Within HSE06 ΔSCF on r2SCAN+rVV10 geometries, a surface Al atom (bonded to F and 3 N; 1.7 Å below the adsorbate-free surface's top heavy atom) beside intact adsorbed HBr on AlN(0001), with three F for every four top Al atoms (coverage 1.00 per nm²) (remark: its lab check passed, but had no case like this; the slab has an unscreened polarization field; the slab's own field lowers the top's lines by roughly 0.55 eV against the substrate's; its calibration, in a metal, may not carry over; at best metastable, as a reacted form is lower; a bond of the surface opens) is found to have a binding energy Eb of the aluminum 2p3/2 level with respect to the vacuum level of the surface without adsorbates (calibrated to one measured line) of 79.74 eV.